DFT results

Crystal; Symmetry; System; Method; Remark; Result
ditantalum carbide; P-3m1; aluminum impurity atoms dissolved, chemical potentials bounded by the elemental phases or spontaneous vacancy formation, competing compounds not considered; PBEsol on r2SCAN geometries; not checked against measurements; "equilibrium E_a for interstitial diffusion from the ground-state site, Ta-rich 6.95 eV; equilibrium E_a for interstitial diffusion from the ground-state site, C-rich 7.95 eV"
methylated amorphous SiO2 with 2.8 Si-CH3/nm² and 1.4 OH/nm² (model of SiOCH); -; full inhibitor layer of FC6H4NH2 (bound by FC6H4NH2 → C6H5NF* + H*, opening a bond of the surface), 1.45 nm² periodic slab, molecular surface concentration 3.4 nm⁻²; r2SCAN+rVV10; "one patch of a glass that a learned potential made; the slab may have a lower form; this layer may not form"; "absolute energy of the slab's highest occupied level (vs. vacuum) -5.72 eV; slab CBM vs. vacuum -2.40 eV"
bare amorphous HfO2; -; "reaction [C2H6N]* + MoO2Cl2 → Cl* + [C2H6N]MoO2Cl at a full inhibitor layer of (dimethylamino)trimethylsilane (bound by SiMe3(NMe2) → SiC3H9* + C2H6N*; 0.8 per nm²), 1.19 nm² cell, gas at 10 Pa"; transition-state theory on optB88-vdW//r2SCAN+rVV10; "not checked against measurements; from a constrained structure, not a true saddle; in the adsorbed product the ligand only bridges to the surface; one patch of a glass that a learned potential made; with estimated vibrations"; log k_b (base 10, backward reaction, s⁻¹) at 400 °C 9.9
LaF3(0001) slab; -; reaction LaCl* + F* + SiCl4(g) → LaCl2* + SiFCl3(g) at a top La atom (originally bonded to 9 F), lateral cell area of 1.33 nm²; HSE06-D3(BJ)//r2SCAN+rVV10; not checked against measurements; ΔE of ligand uptake -0.72 eV
inelastic electron–CF3COOH collision yielding the anion H⁻ and a CF3CO2⁺ cation made of loosely bound fragments in the gas phase; -; parent molecule: trifluoroacetic acid; CCSD(T)//ωB97X-D3(BJ); not checked against measurements; thermochemical onset at 0 K 11.63 eV
bare Al(110) following sulfur adsorption, 2.2 × 10¹⁴ cm⁻² S added; -; reaction 1/2 S2(g) → S(surface), lateral cell area of 0.90 nm²; r2SCAN+rVV10; this method missed its lab check; "average ΔE of reaction over the coverage range from zero to the present coverage -2.61 eV; mean energy change of the reaction on going from 1.1 nm⁻² to this coverage -2.59 eV"
amorphous indium gallium zinc oxide with an atomic ratio of In:Ga:Zn = 1:1:4; -; "O atom (bonded to 1 In, 1 Ga and 1 Zn; 2.72 Å from the defect) at an O vacancy holding one H (charge -1; as H on metal; the missing O was bonded to 1 Ga and 2 Zn; nearest metals Ga at 1.9 Å, Zn at 2.0 Å, Zn at 2.5 Å, Zn at 3.5 Å and Zn at 3.6 Å)"; HSE06 on r2SCAN geometries; "such values missed their lab check; a learned potential made the glass; metals trap two of the electrons, and in HSE06 such forms are almost never as stable as charge +1; includes a lasting rearrangement of the glass"; ¹⁷O quadrupole coupling C_Q (eQV_zz/h) 5.48 MHz
molybdenum; Im-3m; under equibiaxial tensile strain in the (110) plane, relaxed along the normal; r2SCAN; -; "dilatation (V − V_0)/V_0 at ε_biaxial = 0.8% 0.9 %; dilatation (V − V_0)/V_0 at ε_biaxial = 2% 2.2 %; dilatation (V − V_0)/V_0 at ε_biaxial = 4% 4.3 %; dilatation (V − V_0)/V_0 at ε_biaxial = 6% 6.3 %; dilatation (V − V_0)/V_0 at ε_biaxial = 8% 8.0 %; dilatation (V − V_0)/V_0 at ε_biaxial = 9.4% 8.9 %"
the gas-phase reaction TiCpF3 → TiCpF2 + F; -; -; ωB97M(2)//PBE0-D3(BJ); -; bond strength as the dissociation enthalpy at T = 298 K 517.2 kJ/mol
F on O's site in amorphous In-Zn oxide (In:Zn = 1:2); -; charge +1, as a fluoride ion, with F bonded to Zn at 2.02 Å, In at 2.20 Å; r2SCAN; a learned potential made the glass; "highest harmonic wavenumber of the defect with the host atoms frozen 373 cm^-1; net charge on that F (Bader partitioning) -0.81 e"
the gas-phase dissociative ionization e⁻ + GeH(OH) → Ge(OH) + H⁺ + 2 e⁻; -; -; B2GP-PLYP-D3(BJ)//ωB97X-D3(BJ); not checked against measurements; thermochemical onset at 0 K 16.36 eV
amorphous indium gallium zinc oxide with an atomic ratio of In:Ga:Zn = 2:3:1; -; "Ga atom (with a share of the trapped electrons; neighbours O at 1.87, 1.88 and 1.99 Å; nearest metal Ga at 2.65 Å; 2.61 Å from the defect) at an O vacancy holding one H (charge -1; as H on metal; the missing O was bonded to 1 In and 2 Ga; nearest metals Ga at 2.0 Å, In at 2.1 Å, Ga at 2.2 Å, Ga at 2.6 Å and Ga at 3.4 Å)"; LAK on r2SCAN geometries; "such values missed their lab check; a learned potential made the glass; it may ionize in a larger cell; metals trap two of the electrons, and in HSE06 such forms are almost never as stable as charge +1"; "C_Q(⁷¹Ga) 22.8 MHz; EFG asymmetry parameter η 0.81"
amorphous InGaZnO4; -; "O atom (bonded to 2 Ga and 1 Zn; 3.63 Å from the defect) at interstitial H (charge -1; as a hydroxyl; nearest metals Ga at 2.5 Å, Ga at 2.7 Å, In at 2.8 Å, Ga at 3.2 Å and Zn at 3.2 Å)"; HSE06 on r2SCAN geometries; "such values missed their lab check; a learned potential made the glass; it may ionize in a larger cell; metals trap two of the electrons, and in HSE06 such forms are almost never as stable as charge +1; includes a lasting rearrangement of the glass"; ¹⁷O quadrupole coupling C_Q (eQV_zz/h) 3.91 MHz
pseudomorphic Ta overlayer on TiN(111) with a complete O layer occupying the next N lattice sites; -; 3 ML thick; r2SCAN+rVV10; an idealized termination; "E_vac − E_F 5.02 eV; nearest-neighbor distance from the first layer to substrate O 2.26 Å; average Bader charge of the first-layer atoms 0.56 e; absolute Hirshfeld spin moment per atom of the top layer 0.23 Bohr magnetons; surface d-band center vs. E_F, top layer 1.25 eV"
gaseous GeOI; -; name: iodooxogermanium; ωB97M-V without VV10//ωB97X-D3(BJ); not checked against measurements; mean static electronic polarizability ⟨α⟩ 11.0 Å3
amorphous gallium zinc oxide with an atomic Ga:Zn ratio of 1:1; -; "Ga atom (neighbours O at 1.78, 1.84 and 1.88 Å; nearest metal Ga at 2.61 Å; 2.3 Å from the defect) at an O vacancy holding one H (charge 0; as H on metal; the missing O was bonded to 3 Ga; nearest metals Ga at 1.8 Å, Ga at 1.9 Å, Ga at 2.3 Å, Zn at 3.1 Å and Zn at 3.2 Å)"; LAK on r2SCAN geometries; "not checked against measurements; a learned potential made the glass; the isotropic part lacks core polarization; this form is never the stable one in HSE06"; "isotropic component of the ⁶⁹Ga hyperfine coupling tensor 636 MHz; smallest-magnitude principal value of the ⁶⁹Ga hyperfine tensor 578 MHz; ⁶⁹Ga hyperfine tensor eigenvalue of second-largest magnitude 584 MHz; largest-magnitude principal component of the gallium-69 hyperfine interaction 746 MHz"
a free-standing (100) film of 6 cation layers cut from antipolar orthorhombic (Pbca) Hf0.5Zr0.5O2; -; indexed on a 10.0 × 5.2 × 5.1 Å cell, Hf and Zr in alternate planes, bare; r2SCAN+rVV10; not checked against measurements; "distance between cation planes 1 and 2, counting inward from the surface (average of top and bottom faces) 2.262 Å; distance between cation planes 2 and 3, counting inward from the surface (average of top and bottom faces) 2.704 Å; distance between cation planes 3 and 4, counting inward from the surface (average of top and bottom faces) 2.308 Å"
gaseous NHBr2; -; name: dibromoamine; CCSD(T)//ωB97X-D3(BJ); not checked against measurements; "adiabatic IP 9.26 eV; vertical first electron affinity 0.58 eV; AEA to a weakly bound anionic complex of fragments 2.26 eV; VDE (fragmented anion, loosely held together) 3.95 eV"
a shorted capacitor of polar (Pca21) Hf0.5Zr0.5O2 (001) between W(110) electrodes; -; 8 cation planes thick, ordered alloy, bcc W strained to fit the film, abrupt single-domain model, polarization counted from cubic fluorite, with 1/2 F added for each outermost cation at its top interface, polarized away from the top interface; PBEsol on r2SCAN+rVV10 geometries; not checked against measurements; out-of-plane E-field in the film (negative if depolarizing) 2.3 MV/cm
alpha-quartz GeO2; P3121; N on O's site, charge +1, spin 1, about C1 symmetry, nucleus: O with 2 Ge at 1.75 Å, 3.05 Å from the atom with the most spin; HSE06; a lower, rearranged state exists; "principal component of A(¹⁷O) with the smallest absolute value -2.56 MHz; principal component of A(¹⁷O) with the second-largest magnitude -2.66 MHz; ¹⁷O principal hyperfine coupling constant (largest in magnitude) -6.52 MHz; core correction A_1c to the ¹⁷O Fermi-contact hyperfine coupling 0.82 MHz"
gas-phase dissociation SiCl3(dmp) → SiCl3 + dmp; -; dmp: 3-dimethylaminopropyl; PBE0-D3(BJ)//ωB97X-D3(BJ); not checked against measurements; energy required to break the bond at T = 0 K 3.78 eV
exit-channel complex of the gas-phase Ti(CH3)Cl3 + BH3 → TiHCl3 + BH2CH3 ligand exchange; -; calculated as a singlet; PBE0-D3(BJ)//ωB97X-D3(BJ); not checked against measurements; H(298 K) − ΣH(free reactants, 298 K) -182.4 kJ/mol
amorphous indium zinc oxide with an atomic In:Zn ratio of 1:3; -; Zn atom (bonded to 4 O at 1.92 to 2.03 Å) (the higher in coupling of 2 such), quenched sample no. 3, free of defects; LAK on r2SCAN geometries; "such values missed their lab check; a learned potential made the glass"; ⁶⁷Zn NMR quadrupolar coupling parameter C_Q 22.6 MHz
reaction RuO(cod)* → Ru(cod)* + O* on Ru(0001); -; cod: 1,5-cyclooctadiene; harmonic transition-state theory on RPBE//rev-vdW-DF2; -; "decadic logarithm of the forward rate coefficient in s⁻¹ at 200 °C 9.7; decadic logarithm of the forward rate coefficient in s⁻¹ at 300 °C 10.3; decadic logarithm of the forward rate coefficient in s⁻¹ at 400 °C 10.7; lg(k_rev/s⁻¹) at 300 °C, site-normalised, unit coverages 9.1"
reaction MoCp2* + H* → Mo(Cp)* + CpH* on Si-terminated Mo3Si(110); -; -; RPBE//rev-vdW-DF2; this method puts whole depositions too far uphill; ΔE_rxn (species adsorbed separately) -1.71 eV
monoclinic ZrO2; P21/c; interstitial O, charge -1, spin 1/2, about C1 symmetry, nucleus: Zr with 7 O at 2.06 to 2.29 Å, 3.19 Å from the atom with the most spin; HSE06; this charge is never the stable one; "Voronoi atomic spin population ρ -0.007 electrons; s-orbital spin population in the atom's PAW sphere -0.001 electrons; atomic d spin population ρ_d (PAW sphere) -0.005 electrons"
amorphous gallium zinc oxide with an atomic Ga:Zn ratio of 1:5; -; "O atom (bonded to 1 Ga and 3 Zn; 2.83 Å from the defect) at an O vacancy (charge 0; the missing O was bonded to 1 Ga and 2 Zn; nearest metals Ga at 1.6 Å, Zn at 1.6 Å, Zn at 1.7 Å, Zn at 3.2 Å and Ga at 3.3 Å)"; r2SCAN; "not checked against measurements; a learned potential made the glass; with the core hole its sign may differ"; "O 1s BE shift (initial state only) vs. mean O BE of the defect-free film 0.27 eV; O 1s binding energy shift without final-state effects, relative to the same atom in the absence of the defect -0.07 eV"
a-Al2O3 (7.2 OH/nm²); -; tricarbonyl(trimethylenemethane)ruthenium adsorbed, lateral cell area: 1.11 nm²; transition-state theory on optB88-vdW//r2SCAN+rVV10; "not checked against measurements; one patch of a glass that a learned potential made; the slab has a lower form"; "Arrhenius activation energy of molecular desorption at 250 °C 0.79 eV; log10 of the molecular desorption rate constant in s⁻¹ at 150 °C 8.0; log10 of the molecular desorption rate constant in s⁻¹ at 250 °C 9.8; log10 of the molecular desorption rate constant in s⁻¹ at 350 °C 11.0; log10 of the molecular desorption rate constant in s⁻¹ at 450 °C 11.9"
amorphous indium gallium oxide with an atomic In:Ga ratio of 3:1; -; In atom (bonded to 6 O at 2.11 to 2.34 Å), quenched sample no. 3, free of defects; LAK on r2SCAN geometries; "such values missed their lab check, which had only other elements; a learned potential made the glass"; ¹¹⁵In nuclear quadrupole coupling constant (C_Q) -159 MHz
amorphous In-Ga oxide (In:Ga = 1:2); -; O atom (bonded to 2 In and 2 Ga at 1.86 to 2.20 Å), defect-free, quenched sample 1; HSE06 on r2SCAN geometries; "such values missed their lab check; a learned potential made the glass"; ¹⁷O quadrupole coupling C_Q (eQV_zz/h) -2.75 MHz
organosilicate glass (SiCOH) with CH2 as a quarter of its bridges (modelled as Si32C16O48H32); -; reaction Si-O + H2 → Si-H + H-O of one molecule with one Si-O bond, at one 1.63 Å bond picked as typical, with the attacked Si bonded to 4 O, and the leaving O to 2 Si at an angle of 144° to the bond; r2SCAN on r2SCAN+rVV10 geometries; "the same calculation in r2SCAN+rVV10 missed its lab check on reaction energies; the glass is a bond-switching model"; overall reaction energy from the free gas molecule and guest-free glass to the product (negative if downhill) 1.60 eV
initially bare Cu(111), after adsorbing 6.1 S per nm²; -; 0.66 nm² cell; r2SCAN+rVV10; from a provisional projection; "ICOHP_avg,before of retained Cu–Cu back bonds for surface Cu that ends up bonded to 1 added S -0.86 eV; mean ICOHP of the intact Cu–Cu back bonds after modification, for surface Cu bonded to 1 added S -0.76 eV"